Computed values

Compound & Symmetry & System & Functional & Remark & Result \\
\hline
ordered BeGeP0.5As1.5 & C2, monoclinic & Pb on the Ge site (Pb_Ge), 1 in 8 & BLYP & doubtful: it includes the strain energy of another functional's geometry & substitution energy 0.89 eV \\
VMgO3 & Cmcm, orthorhombic & Ni on the vanadium site (Ni_V), 25% Ni & HSE & doubtful & largest spin moment on one atom 1.871 μB \\